Computed values

[r²SCAN+D4] trigonal ZrTeSe [P3m1]: reflectance at 633 nm = 52 %, share of sunlight that a flat surface absorbs = 58 %
[r²SCAN] Cu3Se8 [R-3]: reflectance at 633 nm = 21 %, plasmonic quality −ε1/ε2 at 633 nm = 0.00, contrast of the reflectance between polarisations at 633 nm = 9 points